r2SCAN predicts that GeNiRu₂Si₂(110) surface (P4/mmm, No. 123) (8.4 Å thick) has a surface formation energy of 1.1 J m⁻².
HSE06 predicts that the (100) surface of ScGeSe (P4/nmm) (5.5 Å film) has a calculated bandgap energy of 0.0 eV.
MACE-MPA-0 (machine-learned potential) predicts that NiPt₂(100) surface (I4/mmm, No. 139) (4.1 Å thick) has a surface formation energy of 2.0 J m⁻².
BLYP predicts that a Ge atom occupying a Ga lattice site (GeGa) in GaIrMn₂ (P4/mmm, No. 123) (1/8 substitution) (remark: not the ground state) has a net magnetic moment of the simulation cell (spin only) of 41.37 μB and a maximum local spin moment of 2.519 μB.
PBEsol gives FeLaRuSi₂(100) surface (I4̄m2, No. 119) (6.2 Å thick) a nearest-neighbor distance averaged over all atoms of 2.448 angstrom, a film thickness measured between the outermost atomic centers of 4.108 angstrom and a minimum nearest-neighbour distance of 2.273 angstrom.
r2SCAN+SOC gives Si₄Ti₃Zr₂(010) surface (P2₁/c, No. 14) (6.8 Å thick) (remark: doubtful: it includes the strain energy of another functional's geometry) a surface formation energy of 2.5 J m⁻².
PBEsol predicts that Ir₄Ni(100) surface (I4/m, No. 87) (6.0 Å thick) has a DOS near E_F (about ±0.2 eV) of 1.516 states/eV per atom.
PBEsol predicts that a neutral vacant Si site (VSi) (site 2 of 4) in C₃Si₇ (I4̄m2, No. 119) (C-rich environment, 50 atoms per supercell) has an energy of formation of -3.9 eV.